Computed values

monoclinic HfTi$_{2}$Ni$_{2}$Pd$_{2}$As$_{4}$ in Pm
functional: DFT-r2SCAN
mean atomic volume: 16 Å3/atom

tetragonal Mg$_{2}$IrPd in P4/mmm
functional: DFT-r2SCAN
mean atomic volume: 15 Å3/atom

orthorhombic Sr$_{7}$Ag$_{2}$Au$_{2}$ in Imm2
functional: DFT-r2SCAN
mean atomic volume: 36 Å3/atom

orthorhombic RbSCN in Pnma
functional: r2SCAN+rVV10
mean atomic volume: 28 Å3/atom